Simulation summary

According to SevenNet-l3i5 (machine-learned potential), Rb<sub>2</sub>AgZrOF<sub>5</sub> [I4mm] has an average volume per atom of 19.2 A^3/atom.
At the r2SCAN level, Mg<sub>2</sub>CdZnSeS<sub>3</sub> [Pm] shows an average volume per atom of 23.4 A^3/atom.
At the PET-MAD-S 1.6 (machine-learned potential) level, Rb<sub>2</sub>HgZnF<sub>6</sub> [Fm-3m] shows a bulk modulus B<sub>0</sub> of 69 GPa.
At the r2SCAN level, Sr2ZnTeO6 [C2/m] shows a mean electronic dielectric constant ε<sub>∞</sub> of 3.925 and a static refractive index n(0) averaged over directions of 1.981.
According to PBEsol, ZrPd<sub>2</sub>In [Fm-3m] has a lowest optical phonon frequency at Γ (imaginary shown as negative) of 83.11 cm-1.
At the vdW-DF3-opt2 level, Ca<sub>2</sub>N<sub>2</sub>F [C2/c] (constrained to the Ba<sub>2</sub>N<sub>2</sub>F lattice) shows a DOS within ~0.2 eV of E<sub>F</sub> of 0.470 states/eV per atom.
According to r2SCAN, ZrPtAl [P-62m] (remark: doubtful: it relaxed to a cell whose proportions differ from the given one's by over 8%) has an average volume per atom of 17.7 A^3/atom.
According to LDA, AlHfBi [P4/nmm] has a DOS within ~0.2 eV of E<sub>F</sub> of 0.383 states/eV per atom.
According to PET-OMAD-S+D3(BJ) (machine-learned potential), Sr3PBr3 [Pm-3m] has a VRH shear modulus G of 22.43 GPa, an E<sub>Hill</sub> of 56.36 GPa, an elastic stiffness c11 of 98.65 GPa, an elastic stiffness c12 of 8.53 GPa, an elastic stiffness c44 of 13.49 GPa and a Hill-averaged Poisson ratio of 0.257.
According to PBEsol, KRb3Ag4Se4 [I4mm, tetragonal] ([001], [110] shear strain component = +1.8%) has a strain energy of 0.285 meV atom⁻¹ and a shear stress of 0.190 GPa.
According to HSE06, chalcopyrite CuAlSe<sub>2</sub> [I-42d] (uniaxial strain ε = +1.5% along [110]) has a lowest optical phonon frequency at Γ (imaginary shown as negative) of 62.21 cm-1.
At the r2SCAN level, Li<sub>3</sub>Ga [Fm-3m] (-3.6% biaxial strain in (110), no Poisson relaxation) shows a mean NN distance of 2.644 Å, a shortest Ga–neighbor distance in the first coordination shell of 2.649 Å and a longest Ga bond length in the first coordination shell of 2.709 Å.
At the PBEsol level, InGa<sub>4</sub>Sb<sub>5</sub> [Imm2] shows an average volume per atom of 29.7 A^3/atom.
According to PBEsol, ScNbO4 [Cmc21] (+2.4% biaxial strain in the (001) plane) has an average volume per atom of 13.0 A^3/atom.
According to PBEsol, SrAl<sub>2</sub>S<sub>4</sub> [I422] has a VRH shear modulus G of 25.15 GPa, an E<sub>Hill</sub> of 62.39 GPa, an elastic stiffness c11 of 61.81 GPa, an elastic stiffness c12 of 22.22 GPa and an elastic stiffness c13 of 20.05 GPa.
At the HSE06+D3(BJ) level, I<sub>4</sub>Br<sub>3</sub>F [Imm2] shows an enthalpy of formation of -0.57 eV per atom.